Simulation summary

[PBE0-D3(BJ)//ωB97X-D3(BJ)] gas-phase dissociative ionization e⁻ + FeCpEt(CO)2 → FeCp(CO)2⁺ + C2H5 + 2 e⁻ (remark: not checked against measurements): thermochemical threshold at 0 K = 8.52 eV
[CCSD(T)//ωB97X-D3(BJ)] the gas-phase dissociative ionization e⁻ + Sc(iPr)Cl2 → Sc(iPr)Cl⁺ + Cl + 2 e⁻ (remark: not checked against measurements): thermochemical threshold at 0 K = 11.26 eV